Computed values

With r2SCAN, we obtain for an O atom (of a hydroxyl; neighbours In at 2.18 Å (which has 3 O), In at 2.38 Å (6 O), In at 2.42 Å (5 O); H at 0.969 Å; 0.97 Å from the defect) at interstitial H (charge -1; as a hydroxyl; nearest metals Ga at 2.6 Å, In at 2.7 Å, In at 2.7 Å, In at 2.9 Å and Zn at 3.0 Å) in amorphous InGaZnO4 of low density (5.24 g/cm³) (remark: not checked against measurements; a learned potential made the glass; metals trap two of the electrons, and in HSE06 such forms are almost never as stable as charge +1; includes a lasting rearrangement of the glass; without the cell's charged background, about 0.2 eV higher per unit of positive charge; with the core hole its sign may differ) an initial-state O 1s core-level binding energy shift relative to the O average in the defect-free film of 0.62 eV and an O 1s binding energy shift without final-state effects, relative to the same atom in the absence of the defect of 1.12 eV.